* CdZn2S2Te (P3m1), +1% biaxial strain in the (11-20) plane: PBEsol ΔE vs. the undeformed cell 1.175 meV per atom, half-trace of the in-plane stress tensor (compression negative) 0.946 GPa
* N6Ta3VW2 (Pmm2), +3% biaxial strain in the (001) plane: PET-OMAD-S (machine-learned potential) ΔE vs. the undeformed cell 39.16 meV per atom, half-trace of the in-plane stress tensor (compression negative) 20.13 GPa
* ordered NbAs0.375P0.625 (Cm), +3% biaxial strain in the (001) plane, other dimensions held: PET-OMat-S (machine-learned potential) ΔE vs. the undeformed cell 34.58 meV per atom, half-trace of the in-plane stress tensor (compression negative) 10.25 GPa
* wurtzite InN, -0.75% biaxial strain in the (10-10) plane: PET-OMat-S (machine-learned potential) ΔE vs. the undeformed cell 1.232 meV per atom, half-trace of the in-plane stress tensor (compression negative) -1.616 GPa
* Al2Cu4Pt (R3m), +1.6% uniaxial strain along [0001]: EAM (force field) ΔE vs. the undeformed cell 1.391 meV per atom, stress along the uniaxial loading direction (positive for tension) 2.017 GPa
* Al2GaN6Sc3 (Amm2), +2.4% biaxial strain in the (100) plane, other dimensions held: PET-OMat-S+D3(BJ) (machine-learned potential) ΔE vs. the undeformed cell 17.25 meV per atom, half-trace of the in-plane stress tensor (compression negative) 9.113 GPa
* C, ultrathin sheet, +1.5% uniaxial strain along a shortest lattice vector: LDA ΔE vs. the undeformed cell 6.186 meV per atom, uniaxial membrane stress (negative in compression) 5.083 N/m
* α-quartz O2Si (P3_221), +1.2% biaxial strain in the (0001) plane: PET-MAD-S 1.6 (machine-learned potential) ΔE vs. the undeformed cell 1.010 meV per atom, half-trace of the in-plane stress tensor (compression negative) 1.059 GPa
* Sb2Se2Te (R3m), +2% biaxial strain in the (0001) plane: PBE+D3(BJ) ΔE vs. the undeformed cell 5.583 meV per atom, half-trace of the in-plane stress tensor (compression negative) 1.588 GPa
* Al2As5Ga5P2 (R3m), -1.5% uniaxial strain along [1-100]: PBE ΔE vs. the undeformed cell 1.925 meV per atom, stress along the uniaxial loading direction (positive for tension) -1.708 GPa
* Na5AgF6 (P2/m), +1.6% uniaxial strain along [100]: PBE ΔE vs. the undeformed cell 0.547 meV per atom, stress along the uniaxial loading direction (positive for tension) 0.951 GPa
* Fe3Li3O8Pd (R-3m), -1.6% biaxial strain in the (0001) plane: MACE-MPA-0 (machine-learned potential) ΔE vs. the undeformed cell 4.999 meV per atom, half-trace of the in-plane stress tensor (compression negative) -4.766 GPa
* SnSi4C5 (P3m1), +1.6% biaxial strain in the (0001) plane: LDA ΔE vs. the undeformed cell 9.258 meV per atom, half-trace of the in-plane stress tensor (compression negative) 8.121 GPa
* Se4SnTi (P3m1), +1% biaxial strain in the (0001) plane: LDA ΔE vs. the undeformed cell 1.423 meV per atom, half-trace of the in-plane stress tensor (compression negative) 1.048 GPa
* rock-salt AgF (Fm-3m), +2.25% biaxial strain in the (001) plane: PET-MAD-S 1.6 (machine-learned potential) ΔE vs. the undeformed cell 2.936 meV per atom, half-trace of the in-plane stress tensor (compression negative) 1.229 GPa
* ZrTiSi4 (F222), +2.4% biaxial strain in the (001) plane: PET-OMAD-S (machine-learned potential) ΔE vs. the undeformed cell 13.26 meV per atom, half-trace of the in-plane stress tensor (compression negative) 5.603 GPa
* spinel Mg2O4Si, +1% uniaxial strain along [001]: rigid-ion Morse (force field) ΔE vs. the undeformed cell 0.661 meV per atom, stress along the uniaxial loading direction (positive for tension) 2.168 GPa
* ZrTiSn2S8 (C2/m), -3.6% biaxial strain in the (001) plane, other dimensions held: PBEsol ΔE vs. the undeformed cell 22.44 meV per atom, half-trace of the in-plane stress tensor (compression negative) -4.568 GPa
* AlAsGaP (Pmm2), +1.2% biaxial strain in the (010) plane: PET-OMAD-S (machine-learned potential) ΔE vs. the undeformed cell 2.768 meV per atom, half-trace of the in-plane stress tensor (compression negative) 1.734 GPa
* RbTl2Bi (Fm-3m), -0.8% biaxial strain in the (001) plane: CHGNet 0.3.0 (machine-learned potential) ΔE vs. the undeformed cell 0.039 meV per atom, half-trace of the in-plane stress tensor (compression negative) -0.012 GPa
* CoFeMnNi (P2/m), -2.25% biaxial strain in the (001) plane, other dimensions held: PBE (remark: doubtful) ΔE vs. the undeformed cell 10.24 meV per atom
* S2V (P-3m1), +3.6% biaxial strain in the (0001) plane, other dimensions held: LDA (remark: doubtful: it includes the strain energy of another functional's geometry) ΔE vs. the undeformed cell 47.28 meV per atom
* Ir3O8Rh (Cmmm), +1% biaxial strain in the (001) plane: LDA (remark: doubtful) ΔE vs. the undeformed cell 2.740 meV per atom
* ordered GaP0.6As0.4 (R3m), -0.5% uniaxial strain along [0001]: PBEsol ΔE vs. the undeformed cell 0.288 meV per atom, stress along the uniaxial loading direction (positive for tension) -0.748 GPa